Simulation summary

With HSE06, we obtain for N on O's site with added H near the interface of amorphous HfO2 on amorphous InGaZn4O7 (2.7 Å into the amorphous InGaZn4O7 from interface 1) (remark: one site in one model; not checked against measurements) a detachment energy of hydrogen as a free atom, with the charge state staying at 0 of 4.25 eV and an energy released on binding a free H atom, with the Fermi level at the conduction-band minimum of amorphous InGaZn₄O₇ of 3.73 eV.

With harmonic transition-state theory on r2SCAN+rVV10//rev-vdW-DF2, we obtain for the reaction Mo(C6H6)* + O* → Mo(cyclo[CCHCHCHCHCH])* + OH* on Mo(111) (remark: the same calculation in rev-vdW-DF2 missed its lab check on barriers) a log10 of the forward rate constant in s⁻¹ at 200 °C, per site at unit coverages of 0.8, a log10 of the forward rate constant in s⁻¹ at 300 °C, per site at unit coverages of 2.8, a log10 of the forward rate constant in s⁻¹ at 400 °C, per site at unit coverages of 4.2 and a log₁₀(k_−1/s⁻¹), reverse step, per site with θ = 1 for each reacting adsorbate, T = 300 °C of 6.0.

With HSE06, we obtain for the (-212) twin boundary in monoclinic HfO2 (remark: not checked against measurements; may depend on the cell's size) a grain-boundary energy, γGB of 1.378 J/m^2.

With B3LYP-D4/C-PCM with 12 explicit outer waters, we obtain for [AlF₃(OH)(H₂O)]⁻(aq) (trigonal bipyramidal, singlet) a mean Al–F bond distance of 1.774 angstrom, an average Al–O distance to the hydroxo ligands of 1.790 angstrom, a d_avg(Al–OH₂) of 1.936 angstrom, a number of H-bonds donated to outer-shell waters of 2 and a total number of HBs accepted from the outer solvating waters of 7.